Calculations on the metal atom (of those within 4 Å) whose 1s level changes most at interstitial H (charge +1) in underdense amorphous InGaZnO4 of density 5.53 g/cm³ with HSE06 ΔSCF on r2SCAN geometries (remark: not checked against measurements; a learned potential made the glass; some sites aren't minima in HSE06; some sites include a lasting rearrangement of the glass) yield a scatter (1σ) of the core-level Zn 2p binding-energy shift (over 13 sites where that is Zn) of 0.25 eV.
Calculations on the nearest metal to an H on metal at an O vacancy holding one H (charge +1) in amorphous oxide with a metal composition of In:Ga:Zn = 3:1:2 with r2SCAN ΔSCF (remark: not checked against measurements; a learned potential made the glass; some sites include a lasting rearrangement of the glass) yield a scatter (1σ) of the core-level Zn 2p binding-energy shift (over 9 sites where that is Zn) of 0.17 eV.
With LAK ΔSCF on r2SCAN geometries, we obtain for a metal with a share of the trapped electrons at interstitial H (charge -1; with two electrons trapped on metals) in a-In-Zn-O (cation ratio In:Zn = 1:3) (remark: not checked against measurements; a learned potential made the glass; most sites may ionize in a larger cell; some sites include a lasting rearrangement of the glass; most sites are probably less stable than at charge +1) a scatter (1σ) of the core-level Zn 2p binding-energy shift (over 20 sites where that is Zn) of 0.33 eV.
Calculations on the nearest metal to an H on metal at interstitial H (charge -1) in a-Ga-Zn-O (cation ratio Ga:Zn = 1:1) with HSE06 ΔSCF on r2SCAN geometries (remark: not checked against measurements; a learned potential made the glass; some sites aren't minima in HSE06; some sites include a lasting rearrangement of the glass; most sites probably have a lower form) yield a scatter (1σ) of the core-level Zn 2p binding-energy shift (over 25 sites where that is Zn) of 0.32 eV.